Computed values

r²SCAN gives an In atom (bonded to 5 O; 3.98 Å from the defect) at an O vacancy holding two H (charge +2; as one H on metal and a hydroxyl; the missing O was bonded to 1 In, 1 Ga and 1 Zn; nearest metals Ga at 1.8 Å, In at 2.1 Å, Zn at 2.6 Å, Ga at 3.1 Å and Zn at 3.8 Å) in amorphous InGaZnO4 of low density (4.75 g/cm³) (remark: not checked against measurements; a learned potential made the glass; without the cell's charged background, about 0.2 eV higher per unit of positive charge; with the core hole its sign may differ) an initial-state indium 1s core-electron binding energy minus its mean value in the film without defects of 0.20 eV and an initial-state In 1s core-level shift (CLS) from the same atom's binding energy in the pristine structure of 0.01 eV.